{"compound": "zinc blende GaP", "space_group": "F-43m, No. 216", "system": "Ga-site As (As(Ga)), charge 0, atom: P with 3 Ga at 2.36 Å and 1 As at 2.47 Å, 2.5 Å from the defect", "method": "r2SCAN", "Bader charge of P (ground state) [e]": -0.69, "change in the Bader charge of P (from the perfect crystal) [e]": 0.11}
{"compound": "m-HfO₂", "system": "O-site P (P(O)), charge +1, on the O site with 3 Hf at 2.04 to 2.14 Å, atom: P with 1 O at 1.78 Å and 3 Hf at 2.48 to 2.56 Å, part of the defect", "method": "r2SCAN", "Bader charge of P (ground state) [e]": -0.27}
{"compound": "tetragonal TiAl", "space_group": "P4/mmm, No. 123", "system": "P interstitial defect (Pᵢ), most stable position, P coordination: 4 Ti + 2 Al", "method": "r2SCAN", "remark": "run without spin, though r2SCAN would give the crystal moments", "Bader charge of P [e]": -2.41, "Bader volume of P [Å³]": 21.6}
{"compound": "gaseous tetrakis(trifluorophosphine)platinum (Pt(PF3)4)", "system": "P atom (bonded to 3 F and Pt; one of 4 alike), isolated molecule", "method": "r2SCAN on r2SCAN+rVV10 geometries", "Bader charge of P (ground state) [e]": 2.54, "Bader charge of P (with the core hole, counting its charge) [e]": 2.33}
{"compound": "adsorbate-free Ir(111)", "system": "P atom (in ClP; bonded to Cl, and to 3 Ir of the surface) of reacted PCl3 (split into ClP (on Ir) and 2 × Cl (on Ir)), adsorbed at an areal density of 0.98/nm²", "method": "r2SCAN on r2SCAN+rVV10 geometries", "remark": "other products may be lower", "Bader charge of P (ground state) [e]": 0.76, "Bader charge of P (with the core hole, counting its charge) [e]": 0.07, "adsorbate's gain of Bader electrons with the core hole (which overstates the charge transfer)": 1.41}
{"compound": "cubic Ge", "space_group": "Fd-3m, No. 227", "system": "P solute atom at an Ge lattice site, coherent TB on (111),, q = 0, including its carrier, as in heavily doped material", "method": "r2SCAN (VASP)", "Bader charge of P (on the site nearest the fault plane) [e]": -0.6, "shortest P-Ge distance (on the site nearest the fault plane) [Å]": 2.430, "displacement of P off its site (on the site nearest the fault plane) [Å]": 0.01, "Bader charge of P (far from the fault) [e]": -0.6, "shortest P-Ge distance (far from the fault) [Å]": 2.432, "displacement of P off its site (far from the fault) [Å]": 0.00}
{"compound": "cubic Au", "space_group": "Fm-3m, No. 225", "system": "P substituting for Au at the unstable stacking fault for 1/6[11-2] slip on (111)", "method": "r2SCAN", "Bader charge of P (on the site nearest the fault plane) [e]": 0.08, "distance from P to its nearest atom (on the site nearest the fault plane) [Å]": 2.51, "Bader charge of P (far from the fault) [e]": 0.07, "distance from P to its nearest atom (far from the fault) [Å]": 2.483, "relaxation volume (far from the fault) [Å³]": 1.7}
{"compound": "IrAl", "space_group": "Pm-3m", "system": "P migration by the interstitial mechanism, at the highest saddle for diffusion in three dimensions, P next to 3 Al and 2 Ir, host Al displaced off the lattice sites", "method": "r2SCAN", "remark": "the real crystal is probably full of vacancies, unlike this ideal one", "Bader charge of P [e]": -0.81, "Bader volume of P [Å³]": 13.9}